First-principles data

We ran DFT (PBEsol) on YPt<sub>2</sub>Be<sub>2</sub>C [I4/mmm] and found that its phonon-limited resistivity at 300 K along the best direction is 7.23 μΩ cm, its ratio of the highest to the lowest resistivity by direction is 5.86, its phonon-limited resistivity at 77 K by Ziman's formula is 1.67 μΩ cm, its rise of the phonon-limited resistivity with temperature at 300 K is 0.383 % per K, its Drude lifetime of the electrons at 300 K is 19.6 fs and its plasma energy in PBEsol is 5.00 eV.
When WNiPt [Imm2] is calculated with DFT (PBEsol), the phonon-limited resistivity at 300 K along the best direction is 10.61 μΩ cm, the ratio of the highest to the lowest resistivity by direction is 3.58, the phonon-limited resistivity at 77 K by Ziman's formula is 2.56 μΩ cm, the rise of the phonon-limited resistivity with temperature at 300 K is 0.36 % per K, the Drude lifetime of the electrons at 300 K is 10.3 fs and the plasma energy in PBEsol is 5.32 eV.
We ran r2SCAN meta-GGA on YbIn<sub>2</sub>Sn [P4/mmm] and found that its phonon-limited resistivity at 300 K along the best direction is 12.29 μΩ cm, its ratio of the highest to the lowest resistivity by direction is 1.21, its phonon-limited resistivity at 77 K by Ziman's formula in r2SCAN is 2.82 μΩ cm and its rise of the phonon-limited resistivity with temperature at 300 K in r2SCAN is 0.342 % per K.
We ran r2SCAN meta-GGA on CeIr [Cmcm] and found that its phonon-limited resistivity at 300 K along the best direction is 14.65 μΩ cm.
When MgAg<sub>2</sub>Zn [P4/mmm] is calculated with r2SCAN meta-GGA, the phonon-limited resistivity at 300 K along the best direction is 4.83 μΩ cm, the ratio of the highest to the lowest resistivity by direction is 1.17, the phonon-limited resistivity at 77 K by Ziman's formula in r2SCAN is 1.04 μΩ cm, the rise of the phonon-limited resistivity with temperature at 300 K in r2SCAN is 0.347 % per K, the Drude lifetime of the electrons at 300 K in r2SCAN is 12.8 fs and the plasma energy in r2SCAN is 8.66 eV.
We ran r2SCAN meta-GGA on Pd<sub>2</sub>CdZn [I4/mmm] and found that its phonon-limited resistivity at 300 K along the best direction is 2.54 μΩ cm, its ratio of the highest to the lowest resistivity by direction is 1.92, its phonon-limited resistivity at 77 K by Ziman's formula in r2SCAN is 0.71 μΩ cm, its rise of the phonon-limited resistivity with temperature at 300 K in r2SCAN is 0.35 % per K, its Drude lifetime of the electrons at 300 K in r2SCAN is 24.8 fs and its plasma energy in r2SCAN is 7.27 eV.
When TiAl3-type TaGa<sub>3</sub> is calculated with DFT (PBEsol), the phonon-limited resistivity at 300 K along the best direction is 26.34 μΩ cm, the ratio of the highest to the lowest resistivity by direction is 1.10, the phonon-limited resistivity at 77 K by Ziman's formula is 4.45 μΩ cm, the rise of the phonon-limited resistivity with temperature at 300 K is 0.36 % per K, the Drude lifetime of the electrons at 300 K is 25.3 fs and the plasma energy in PBEsol is 2.67 eV.
We ran DFT (PBEsol) on CaIr<sub>2</sub>Ge<sub>2</sub> [I4/mmm] and found that its phonon-limited resistivity at 300 K along the best direction is 10.92 μΩ cm, its ratio of the highest to the lowest resistivity by direction is 1.88, its phonon-limited resistivity at 77 K by Ziman's formula is 2.70 μΩ cm, its rise of the phonon-limited resistivity with temperature at 300 K is 0.36 % per K, its Drude lifetime of the electrons at 300 K is 16.8 fs and its plasma energy in PBEsol is 4.28 eV.
We ran DFT (PBEsol) on KIrAs [P4/nmm] and found that its phonon-limited resistivity at 300 K along the best direction is 40.22 μΩ cm, its ratio of the highest to the lowest resistivity by direction is 6.41, its phonon-limited resistivity at 77 K by Ziman's formula is 10.55 μΩ cm, its rise of the phonon-limited resistivity with temperature at 300 K is 0.35 % per K, its Drude lifetime of the electrons at 300 K is 10.7 fs and its plasma energy in PBEsol is 2.87 eV.
When SrAgH [Cmcm] is calculated with DFT (PBEsol), the phonon-limited resistivity at 300 K along the best direction is 38.14 μΩ cm, the ratio of the highest to the lowest resistivity by direction is 1.35, the phonon-limited resistivity at 77 K by Ziman's formula is 8.37 μΩ cm, the rise of the phonon-limited resistivity with temperature at 300 K is 0.40 % per K, the Drude lifetime of the electrons at 300 K is 12.0 fs and the plasma energy in PBEsol is 3.10 eV.
When LaIrC [P4<sub>2</sub>/mmc] is calculated with DFT (PBEsol), the phonon-limited resistivity at 300 K along the best direction is 9.86 μΩ cm, the ratio of the highest to the lowest resistivity by direction is 3.52, the phonon-limited resistivity at 77 K by Ziman's formula is 2.55 μΩ cm, the rise of the phonon-limited resistivity with temperature at 300 K is 0.38 % per K, the Drude lifetime of the electrons at 300 K is 15.2 fs and the plasma energy in PBEsol is 4.98 eV.
We ran DFT (PBEsol) on strontium subnitride [R-3m] and found that its phonon-limited resistivity at 300 K along the best direction is 6.48 μΩ cm, its ratio of the highest to the lowest resistivity by direction is 10.65, its phonon-limited resistivity at 77 K by Ziman's formula is 1.25 μΩ cm, its rise of the phonon-limited resistivity with temperature at 300 K is 0.38 % per K, its Drude lifetime of the electrons at 300 K is 81.6 fs and its plasma energy in PBEsol is 2.54 eV.
When ScPtZn [Cmcm] is calculated with DFT (PBEsol), the phonon-limited resistivity at 300 K along the best direction is 9.17 μΩ cm, the ratio of the highest to the lowest resistivity by direction is 2.40, the phonon-limited resistivity at 77 K by Ziman's formula is 2.40 μΩ cm, the rise of the phonon-limited resistivity with temperature at 300 K is 0.359 % per K, the Drude lifetime of the electrons at 300 K is 14.1 fs and the plasma energy in PBEsol is 4.93 eV.
When Cu3Au-type LiAu<sub>3</sub> is calculated with DFT (PBEsol), the phonon-limited resistivity at 300 K along the best direction is 7.75 μΩ cm, the ratio of the highest to the lowest resistivity by direction is 1.00, the phonon-limited resistivity at 77 K by Ziman's formula is 1.56 μΩ cm, the rise of the phonon-limited resistivity with temperature at 300 K is 0.35 % per K, the Drude lifetime of the electrons at 300 K is 16.8 fs and the plasma energy in PBEsol is 6.14 eV.
When NaAgAl [Cmcm] is calculated with DFT (PBEsol), the phonon-limited resistivity at 300 K along the best direction is 6.83 μΩ cm, the ratio of the highest to the lowest resistivity by direction is 5.64, the phonon-limited resistivity at 77 K by Ziman's formula is 1.78 μΩ cm, the rise of the phonon-limited resistivity with temperature at 300 K is 0.36 % per K, the Drude lifetime of the electrons at 300 K is 14.8 fs and the plasma energy in PBEsol is 5.79 eV.
When MAX-phase niobium germanium carbide is calculated with DFT (PBEsol), the phonon-limited resistivity at 300 K along the best direction is 17.61 μΩ cm, the ratio of the highest to the lowest resistivity by direction is 1.11 and the resistivity at 300 K of a square wire 8 nm wide is 34.6 μΩ cm.